Simulation summary

crystal  symmetry  case  functional  remark  result
polar orthorhombic hafnium dioxide  Pca21  complex of a La dopant on a Hf site and a F dopant on an O site, charge +1, spin 1/2, on the O site with 3 Hf at a mean 2.10 Å, about C1 symmetry, nucleus: O with 1 O at 2.07 Å, 2 Hf at 2.09 to 2.10 Å and 1 La at 2.31 Å, with the most spin  r2SCAN on HSE06 geometries  a lower, rearranged state exists; the electron may be partly the host's own; in a test radical the isotropic part was over 25% off the all-electron value  a_iso(¹⁷O) -82.1 MHz; anisotropic ¹⁷O hyperfine coupling constant b (A∥ = a + 2b) -80.2 MHz
monoclinic zirconium oxide  P21/c  In dopant on a Zr site, charge +1, spin 1, about C1 symmetry, nucleus: O with 2 Zr at 2.08 to 2.13 Å and 1 O at 2.32 Å, 2.98 Å from the atom with the most spin  DD-PBE0 on HSE06 geometries  a lower, rearranged state exists  a_iso(¹⁷O) -21.5 MHz; anisotropic ¹⁷O hyperfine coupling constant b (A∥ = a + 2b) -48.6 MHz; e²qQ/h for ¹⁷O -11.4 MHz; ∫(ρ↑ − ρ↓) dV over the atom's Voronoi cell 0.630 electrons
θ-Al2O3  C2/m  Mg on Al's site, charge 0, spin 1/2, on the Al site with 6 O at a mean 1.93 Å, about C1 symmetry, nucleus: O with 2 Al at 1.72 to 1.73 Å and 1 Mg at 1.96 Å, 2.85 Å from the atom with the most spin  r2SCAN on HSE06 geometries  HSE06, which gave the structure, may spread the hole too far; in a test radical the isotropic part was over 25% off the all-electron value  a_iso(¹⁷O) -8.86 MHz; anisotropic ¹⁷O hyperfine coupling constant b (A∥ = a + 2b) -9.92 MHz
ordered Hf0.5Zr0.5O2  Pc  complex of a vacancy on the O sublattice and a Si dopant on a Hf site, polar orthorhombic phase, Hf and Zr in alternate (001) planes, charge +1, spin 1/2, on the O site with 2 Hf and 2 Zr at a mean 2.19 Å, about C1 symmetry, nucleus: O with 2 Zr at 2.05 to 2.10 Å and 1 Hf at 2.14 Å, 5.09 Å from the atom with the most spin  DD-PBE0 on HSE06 geometries  this charge is never the stable one  a_iso(¹⁷O) -8.63 MHz; anisotropic ¹⁷O hyperfine coupling constant b (A∥ = a + 2b) -2.02 MHz; e²qQ/h for ¹⁷O 1.75 MHz; ∫(ρ↑ − ρ↓) dV over the atom's Voronoi cell 0.013 electrons